Computed values

1. clean (110) surface of tungsten, reaction [C4H12NSi]* + MoCp2H2 → H* + [C4H12NSi]MoH(C5H5)2* (MoCp2H2 = bis(cyclopentadienyl)dihydridomolybdenum) at a full inhibitor layer of bis(dimethylamino)dimethylsilane (bound by SiMe2(NMe2)2 → SiC4H12N* + C2H6N*; 1.3 per nm²), supercell area of 1.48 nm²: r2SCAN+rVV10 (remark: not checked against measurements; from a constrained structure, not a true saddle) TS energy relative to separated reactants 1.86 eV, surface reaction barrier starting from the adsorbed state 2.55 eV
2. isolated Rh adatom at an Al-alloyed B-type step edge on Rh(111) (Al in alternate edge sites): DFT (PBEsol) (remark: the same calculation in r2SCAN+rVV10 missed its lab check on metal adatoms; the adatom is metastable, as it's lower once it enters or rearranges the surface; the added element's arrangement is assumed) ΔE_ads at the bottom of the step, from the free atom (negative for exothermic adsorption) -5.962 eV